Computed values

Q: What does GGA-PBE give for Cs2Au4CdS4 (Ibam)?
A: The formation energy is -0.6 eV/atom.

Q: What does GGA-PBE give for Ge4HfSnO8 (P2/m) (remark: doubtful: it includes the strain energy of another functional's geometry)?
A: The formation energy is -1.7 eV/atom.

Task: estimate the r²SCAN result for WZrSi2 (Pmc2_1).
Answer: formation energy -0.4 eV/atom

Q: What does PBE+U give for BaCo2Si2O8 (P1)?
A: The formation energy is -2.5 eV/atom.

Q: What does GGA-PBEsol give for K3MoBr6 (Fm-3m)?
A: The formation energy is -1.3 eV/atom.

Q: What does GGA-PBE give for MoHg7 (Fm-3m) (remark: doubtful: it includes the strain energy of another functional's geometry)?
A: The formation energy is 0.4 eV/atom.

Q: What does GGA-PBEsol give for CrFePd2P2 (P-62m) (remark: doubtful: it includes the strain energy of another functional's geometry)?
A: The formation energy is -0.3 eV/atom.

Q: What does SevenNet-0 (machine-learned potential) give for Sn3S2Se (C2/m) (C2/m ordering)?
A: The formation energy is -0.4 eV/atom.